Calculated properties

ZnAl2Te2Se2 (C2)
functional: HSE06 hybrid DFT
calculated smallest valence-to-conduction band separation at the same k-point: 2.34 eV
bandgap calculated with spin–orbit coupling (SOC): 2.20 eV
calculated direct band gap with SOC: 2.20 eV

Se3 Ti2 (P2_1/m)
functional: HSE06 hybrid DFT
calculated smallest valence-to-conduction band separation at the same k-point: 0.54 eV

Pd1 Se4 Th2 (Fdd2)
functional: r²SCAN+rVV10
calculated smallest valence-to-conduction band separation at the same k-point: 1.46 eV
bandgap calculated with spin–orbit coupling (SOC): 1.30 eV

K3CeNp2Te6 (C2/m)
functional: HSE06 hybrid DFT
calculated smallest valence-to-conduction band separation at the same k-point: 1.99 eV

Ge2 Mg1 Sr3 (Ibam)
functional: HSE06 hybrid DFT
calculated smallest valence-to-conduction band separation at the same k-point: 0.86 eV
bandgap calculated with spin–orbit coupling (SOC): 0.86 eV

Cs3 F9 Hg1 Na2 (P-3m1)
functional: HSE06 hybrid DFT
calculated smallest valence-to-conduction band separation at the same k-point: 0.51 eV

ordered KSbSe0.5S1.5 (P1)
functional: HSE06 hybrid DFT
calculated smallest valence-to-conduction band separation at the same k-point: 2.14 eV
bandgap calculated with spin–orbit coupling (SOC): 2.00 eV
calculated direct band gap with SOC: 2.03 eV

C2H3N5O2 (P2_1/c)
functional: r²SCAN+rVV10
calculated smallest valence-to-conduction band separation at the same k-point: 3.66 eV

Ba1 P2 (P2_1/c)
functional: HSE06 hybrid DFT
calculated smallest valence-to-conduction band separation at the same k-point: 1.12 eV
bandgap calculated with spin–orbit coupling (SOC): 1.12 eV

BaAgAuGeSe4 (C2)
functional: HSE06 hybrid DFT
calculated smallest valence-to-conduction band separation at the same k-point: 0.82 eV
bandgap calculated with spin–orbit coupling (SOC): 0.80 eV
calculated direct band gap with SOC: 0.80 eV

Ca2BeMnO5 (Cmc21)
functional: r²SCAN+U
calculated smallest valence-to-conduction band separation at the same k-point: 2.11 eV

PSe (P21/c)
functional: r²SCAN+rVV10
calculated smallest valence-to-conduction band separation at the same k-point: 2.35 eV

Na1 O4 Rb1 S1 (P31c)
functional: r2SCAN meta-GGA
calculated smallest valence-to-conduction band separation at the same k-point: 5.38 eV

Eu1 K4 P2 S8 (Ibam)
functional: HSE06 hybrid DFT
calculated smallest valence-to-conduction band separation at the same k-point: 2.65 eV

NaCaB5O9 (P21/c)
functional: r2SCAN meta-GGA
calculated smallest valence-to-conduction band separation at the same k-point: 6.08 eV

Ce1 Dy3 K3 S8 (R-3m)
functional: HSE06 hybrid DFT
remark: 4f levels left out
calculated smallest valence-to-conduction band separation at the same k-point: 2.60 eV